First-principles data

ZrN in Fm-3m, in shear on (110) along [1-10], other stresses relaxed / RPBE (remark: not checked against measurements; in r2SCAN an instability sets in before the peak) / engineering shear strain at the peak stress: 17.5 %
AlN in P63mc, ordered alloy with B on 1 of 8 Al sites, wurtzite structure, neutral Al7BN8 cell of symmetry P3m1, in shear on (10-10) along [-12-10], other stresses relaxed / RPBE (remark: not checked against measurements; the structure may change to another form before the highest stress; earlier instabilities weren't tested) / engineering shear strain at the peak stress: 21.8 % / change in the ideal shear strength from the pure host's: -18.4 %
cubic GaSb in F-43m, No. 216, (111)[1-10] shear loading, all other σ_ij = 0 / r2SCAN meta-GGA (remark: not checked against measurements) / engineering shear strain at the peak stress: 28 %
cubic ZnTe in F-43m, No. 216, (111)[11-2] shear loading, all other σ_ij = 0 / DFT (PBEsol) (remark: not checked against measurements; another distortion may set in much earlier) / engineering shear strain at the peak stress: 42 %
cubic BeTe in F-43m, No. 216, (111)[1-10] shear loading, all other σ_ij = 0 / DFT (PBEsol) (remark: not checked against measurements) / engineering shear strain at the peak stress: 38.5 %
hexagonal Co in P63/mmc, No. 194, (11-20)[0001] shear loading, all other σ_ij = 0 / DFT (PBEsol) (remark: not checked against measurements; in PBEsol an instability sets in before the peak) / engineering shear strain at the peak stress: 15.5 %
tetragonal NbAl3 in I4/mmm, No. 139, D0₂₂, shear (001)/[010], all other stress components relaxed / r2SCAN meta-GGA (remark: not checked against measurements; in r2SCAN an instability sets in before the peak) / engineering shear strain at the peak stress: 31.5 %
cubic RuSi in Pm-3m, No. 221, (110)[1-10] shear loading, all other σ_ij = 0 / DFT (PBEsol) (remark: not checked against measurements; in r2SCAN an instability sets in before the peak) / engineering shear strain at the peak stress: 14 %